Computed values

The (100) face of CeIr2Sn2 (space group No. 129) (8.8 Å slab) was studied in GGA-PBEsol, where its electronic density of states near the Fermi level (within about 0.2 eV) equals 1.140 states/eV per atom and its largest single-site spin moment (m_max) equals 0.000 μB.
Within GAM, the (10-10) face of Sr2Ni4GeSi (space group No. 164) (7.0 Å slab) is found to have an electronic density of states near the Fermi level (within about 0.2 eV) of 0.791 states/eV per atom.
Within WC, Hf3Mn2Ag (space group No. 123) is found to have an electronic density of states near the Fermi level (within about 0.2 eV) of 0.817 states/eV per atom.
The (110) face of half-Heusler ZrNiBi (11.0 Å slab) was studied in HSE, where its electronic density of states near the Fermi level (within about 0.2 eV) equals 0.373 states/eV per atom.
The (100) face of YScAg4 (space group No. 65) (10.2 Å slab) was studied in r²SCAN+rVV10, where its electronic density of states near the Fermi level (within about 0.2 eV) equals 0.584 states/eV per atom.
Within HSE12s, a (110)-cut slab of Ti2TaBi (~12 Å thick, outermost Bi replaced by As) is found to have an electronic density of states near the Fermi level (within about 0.2 eV) of 0.616 states/eV per atom.
Within GGA-PBEsol, the (111) surface of Rh3Ga (space group Pm-3m) (13.1 Å film) is found to have an electronic density of states near the Fermi level (within about 0.2 eV) of 1.297 states/eV per atom.
Within EV93, the (110) face of Zr3Ti2Zn (space group No. 123) (4.3 Å slab) is found to have an electronic density of states near the Fermi level (within about 0.2 eV) of 1.070 states/eV per atom.